DFT results

amorphous 69.3SiO₂-19.6Y₂O₃-11.1La₂O₃ (mol%); r²SCAN+rVV10 (remark: a learned potential made the glass); mass density ρm 4.061 g cm⁻³; elastic modulus 81.5 GPa; average cation coordination number 5.27; bond length averaged over all bonds 2.082 angstrom; per-atom formation energy -3.40 eV per atom
a-Ge₂₃Se₄₆S₃₁; r²SCAN with HSE06's shift (remark: a learned potential made the glass; this method failed a lab check: Tauc gap, between like materials); calculated band gap energy by the Tauc method 2.07 eV
amorphous 51.3Al₂O₃-25.7Lu₂O₃-23SiO₂ (mol%); r2SCAN meta-GGA (remark: a learned potential made the glass); static dielectric constant ε0 9.08
amorphous 25In₂O₃-36.2SnO₂-23.8GeO₂-15ZnO (mol%); r²SCAN+rVV10 (remark: a learned potential made the glass); mass density ρm 6.207 g cm⁻³; elastic modulus 101 GPa; average cation coordination number 5.36; bond length averaged over all bonds 2.055 angstrom; per-atom formation energy -1.75 eV per atom